formula, space group, method, frequency of the lowest Γ-point optical mode (negative values denote imaginary frequencies) [cm⁻¹]
BeHg₃S₄, "P4̄3m, cubic", MACE-MPA-0 (machine-learned potential), 28.77